formula & space group & system & expt. & theory & remark & result \\
\hline
MgAu4Zn2Al & R-3m & Pb substituting for Al, 1 in 4 & - & PBEsol & - & DOS within ~0.4 eV of EF 0.263 states/eV per atom \\
LaYAl2O6 & Imm2 & neutral Al vacancy, 40-atom cell & - & r²SCAN & - & mean outward relaxation of the nearest neighbours around the defect 0.124 angstrom; largest atomic shift in the host crystal 0.234 angstrom \\
Pd6SnTe2 & I4mm & - & - & PBEsol & - & formation enthalpy -0.44 eV/atom \\
IrPd2AgO6 & No. 146 & - & - & MS1 & - & formation enthalpy -0.40 eV/atom \\
Pt2Cu4Al9 & No. 146 & neutral Al vacancy defect (site 4 of 5), 30-atom supercell, referenced to the pure elements & - & PBEsol & - & energy of formation 1.24 eV \\
InGa3 & - & (100) film, ~8 Å thick ({110} of the parent tetragonal lattice), outermost Ga replaced by Zn & - & HISS & doubtful & DOS within ~0.2 eV of EF 0.333 states/eV per atom \\
La5NO2S4 & No. 12 & - & - & r²SCAN & - & hole conductivity effective mass (directional harmonic mean) 1.968 m₀ \\
Ti3VMoC5 & No. 8 & - & - & PBEsol & - & volume per atom 9.7 Å³/atom \\
Rb5H3Cl2 & No. 12 & (100) facet, thickness t = 18.7 Å & - & GAM & - & ionization potential (IP) 2.73 eV \\
LaIr2Zn2B & No. 123 & neutral La vacancy defect, 24-atom supercell, referenced to the pure elements & - & r²SCAN & - & energy of formation 3.74 eV \\
Mg5In & R32 & (10-10) surface, 9.5 Å film & - & r²SCAN & - & workfunction 3.58 eV \\
Zr4VCN4 & No. 107 & (110) facet, thickness t = 6.8 Å & - & HSE06 & - & net spin moment 0.17 Bohr magnetons per atom \\
Hf4GeSi & No. 124 & (101) facet, thickness t = 6.1 Å & - & HSE06 & doubtful: it includes the strain energy of another functional's geometry & surface energy σ 2.26 J/m^2 \\
Co2CdSi & No. 65 & - & - & PBEsol & doubtful: it relaxed to a cell whose proportions differ from the given one's by over 8% & elastic tensor component C33 257.5 GPa; elastic tensor component C44 95.27 GPa; Poisson's ratio (Hill) 0.288; vL (polycrystal) 5.829 km s⁻¹; aggregate shear-wave velocity VS 3.182 km s⁻¹; elastic-constant Debye temperature TD 458.7 K \\
SrCa2Nb3O9 & No. 164 & - & - & MACE-MPA-0 (machine-learned potential) & - & volume per atom 13.3 Å³/atom \\
BaPtAl2 & R3m & (11-20) surface, 4.4 Å film & - & HSE06 & - & calculated bandgap energy 0.00 eV \\
CaCu4Zn4 & No. 87 & - & - & r2SCAN+D3(BJ) & - & DOS within ~0.2 eV of EF 0.348 states/eV per atom \\
Ba3SrMg4 & P4/mmm & - & - & r2SCAN+rVV10+SOC & - & DOS within ~0.4 eV of EF 0.928 states/eV per atom \\
Ca2GaGeAs & No. 11 & (010) facet, thickness t = 8.3 Å & - & r2SCAN+D3(BJ) & doubtful: it includes the strain energy of another functional's geometry & surface energy σ 0.98 J/m^2 \\
CaAg2SnS4 & No. 121 & neutral Ca self-interstitial, 32-atom supercell, referenced to the pure elements & - & MACE-MPA-0 (machine-learned potential) & - & energy of formation -2.02 eV \\
Rh2Pd & No. 139 & Cu at the Rh position, substitution level 1/18 & - & r2SCAN+rVV10 & - & DOS within ~0.4 eV of EF 1.517 states/eV per atom \\
ZrNiCuAl & No. 187 & Hf at the Zr position (8-fold site), substitution level 1/8 & - & WC & - & DOS within ~0.4 eV of EF 0.567 states/eV per atom \\
YPtZnAl2 & No. 107 & - & - & TM & - & DOS within ~0.4 eV of EF 0.505 states/eV per atom \\
CaLaPTe & No. 160 & - & - & HSE06 & - & calculated widest band gap in the vicinity of the Fermi level 1.385 eV; calculated electronic gap between occupied and empty levels 1.385 eV \\
AuSnBi & No. 216 & (110) facet, thickness t = 7.2 Å & - & r2SCAN+SOC & doubtful: the k-mesh, or the interpolation on it, may be too coarse & workfunction 4.17 eV \\
rhabdophane-type lanthanum(III) phosphate & - & Sn at the P position, substitution level 1/6 & - & vdW-DF2 & - & total spin moment per cell 0.991 Bohr magnetons; maximum atom-resolved spin moment 0.084 Bohr magnetons \\
rutile-type ruthenia & - & (100) facet, thickness t = 8.9 Å & RuO2 (tetragonal, P42/mnm): work function 5.2 eV & LDA & - & workfunction 5.99 eV \\
Sb3Se4 & No. 166 & sheet, 1 layer thick & - & LDA & - & formation enthalpy -0.12 eV/atom \\
UOs2 & P63/mmc & (10-10) surface, 9.3 Å film & - & PBEsol & - & surface energy σ 2.85 J/m^2 \\
ScZnRhO4 & No. 74 & Ru at the Rh position, substitution level 1/4 & - & r2SCAN+rVV10 & - & substitution energy E_sub 0.26 eV \\
TaW3MoN5 & No. 156 & P at the N position (site 1 of 5), substitution level 1/20 & - & PBEsol+DMFT & - & long-time d-shell moment in the paramagnet (maximum over sites) 0.137 Bohr magnetons; largest instantaneous d-shell moment m_inst 1.726 Bohr magnetons \\
Cd7ZnS5Se3 & No. 156 & neutral Cd vacancy defect (site 3 of 7), 48-atom supercell, referenced to the pure elements & - & r2SCAN+rVV10 & - & energy of formation 4.40 eV \\